{"formula": "TiO2", "sg": "Imma", "xc": "DFT-r2SCAN", "volumetric mass density [g/cm3]": 2.64, "decomposition energy ΔE_d (compound minus competing phases) [meV per atom]": 68, "cohesive energy per atom [eV/atom]": 6.71, "experiment": "TiO2 (phase not stated): cohesive energy = 1913 kJ/mol, or 6.609 eV per atom (standard enthalpy of atomisation at 298 K); TiO2 (rutile, P42/mnm): density = 4.2 g/cm³"}
{"formula": "SrCaPtAs", "sg": "P4/nmm", "xc": "DFT-PBE", "volumetric mass density [g/cm3]": 6.77, "decomposition energy ΔE_d (compound minus competing phases) [meV per atom]": 215, "cohesive energy per atom [eV/atom]": 3.86, "total density of states (TDOS) at E_F [per eV per atom]": 0.27}
{"formula": "Sr2MgUO6", "sg": "I4/m", "xc": "DFT-r2SCAN", "volumetric mass density [g/cm3]": 6.44, "decomposition energy ΔE_d (compound minus competing phases) [meV per atom]": 19, "cohesive energy per atom [eV/atom]": 6.08}
{"formula": "ScAuIn", "sg": "P-62m", "case": "no spin", "xc": "DFT-r2SCAN", "volumetric mass density [g/cm3]": 9.67, "cohesive energy per atom [eV/atom]": 4.03, "total density of states (TDOS) at E_F [per eV per atom]": 0.23}